Computed values

| formula | symmetry | case | functional | remark | result | experimental value |
|---|---|---|---|---|---|---|
| Cu2ZnSnS4 | Ama2, No. 40 | +2.4% [100] uniaxial strain | r2SCAN | - | reflectance R at λ = 589 nm 22.17 %; refractive index n (λ = 589 nm) 2.631; k at 589 nm 0.582; refractive index n (λ = 193 nm) 2.488; k at 193 nm 1.756 | unstrained Cu2ZnSnS4 (I-4): refractive index 2.812 (at 619.9 nm, 300 K, spectroscopic ellipsometry) |
| MgHg5SeTe5 | P3m1 | -2.25% uniaxial strain along [1-100] | MS1 | doubtful: the k-mesh, or the interpolation on it, may be too coarse | reflectance R at λ = 589 nm 36.59 %; refractive index n (λ = 589 nm) 3.256; k at 589 nm 1.558 | - |
| La2Ir3RhGe4 | P-4m2, No. 115 | - | r2SCAN | - | reflectance R at λ = 589 nm 49.98 %; refractive index n (λ = 589 nm) 2.578; k at 589 nm 2.795; refractive index n (λ = 193 nm) 2.126; k at 193 nm 1.976 | - |
| Ruddlesden-Popper Ba2ZrO4 | I4/mmm | +2% uniaxial strain along [001] | HSE06+BSE | - | reflectance R at λ = 589 nm 13.59 %; refractive index n (λ = 589 nm) 2.167 | - |
| NbCu8 | I4/mmm, No. 139 | - | r2SCAN | - | reflectance R at λ = 589 nm 48.67 %; refractive index n (λ = 589 nm) 3.089; k at 589 nm 2.711; refractive index n (λ = 193 nm) 1.098; k at 193 nm 2.003 | - |
| Ag2AuCu5 | Amm2 | at 10 GPa | r2SCAN | - | reflectance R at λ = 589 nm 78.29 %; refractive index n (λ = 589 nm) 0.847; k at 589 nm 3.492; refractive index n (λ = 193 nm) 1.096; k at 193 nm 1.495 | - |
| FeAg3F7 | Cmmm | +5.4% shear strain between [100] and [001] | r2SCAN | - | reflectance R at λ = 589 nm 9.898 %; refractive index n (λ = 589 nm) 1.376; k at 589 nm 0.681; refractive index n (λ = 193 nm) 1.639; k at 193 nm 0.472 | - |
| Zr2WSi2 | P4/mbm, No. 127 | - | r2SCAN | - | reflectance R at λ = 589 nm 51.41 %; refractive index n (λ = 589 nm) 3.596; k at 589 nm 2.912; refractive index n (λ = 193 nm) 2.399; k at 193 nm 2.166 | - |
| CoB | Pnma, No. 62 | +1.5% biaxial strain parallel to (100), zero out-of-plane strain | PBEsol | - | reflectance R at λ = 589 nm 60.66 %; refractive index n (λ = 589 nm) 2.730; k at 589 nm 3.721; refractive index n (λ = 193 nm) 2.031; k at 193 nm 2.003 | - |
| Al4N2AsSb | P-4m2, No. 115 | at the lattice parameters of Ga4N2AsSb | r2SCAN | doubtful | reflectance R at λ = 589 nm 13.70 %; refractive index n (λ = 589 nm) 1.987 | - |
| Pt2Si3 | P63/mmc, No. 194 | uniaxially strained by +1% along [11-20], zero transverse strain | PBEsol | - | reflectance R at λ = 589 nm 49.13 %; refractive index n (λ = 589 nm) 2.997; k at 589 nm 2.755; refractive index n (λ = 193 nm) 2.091; k at 193 nm 2.079 | - |
| Ta2TiWCo8 | P-4m2 | - | N12 | - | reflectance R at λ = 589 nm 59.79 %; refractive index n (λ = 589 nm) 3.110; k at 589 nm 3.747; refractive index n (λ = 193 nm) 0.839; k at 193 nm 2.407 | - |